DFT results

crystal	symmetry	method	result
orthorhombic Mg14CrSn	Amm2, No. 38	DFT (r2SCAN)	mean atoms-in-molecules (AIM) charge on Cr -2.98 e; mean atoms-in-molecules (AIM) charge on Sn -2.69 e
trigonal Zr4Sn2CN	P-3m1, No. 164	DFT (r2SCAN)	mean atoms-in-molecules (AIM) charge on Zr 1.55 e; mean atoms-in-molecules (AIM) charge on Sn -1.02 e; mean atoms-in-molecules (AIM) charge on C -2.20 e; mean atoms-in-molecules (AIM) charge on N -1.98 e